DFT results

We ran PBE+D3(BJ) on rock-salt LaAs(001) (space group Fm-3m, #225) (9.3 Å thick film) (remark: doubtful) and found that its DOS within ~0.2 eV of EF is 0.066 states/eV per atom. When Ni₄Mo(110) (space group I4/m, #87) (8.1 Å thick film) is calculated with DFT-LDA, the DOS within ~0.2 eV of EF is 1.200 states/eV per atom. We ran DFT (PBEsol) on a (110) film of Zr2PdZn (about 10 Å thick, with Co for the outermost Pd) and found that its DOS within ~0.2 eV of EF is 1.190 states/eV per atom. When Al₂NiCo(100) (space group Pmma, #51) (4.0 Å thick film) is calculated with r2SCAN meta-GGA, the DOS within ~0.2 eV of EF is 0.711 states/eV per atom.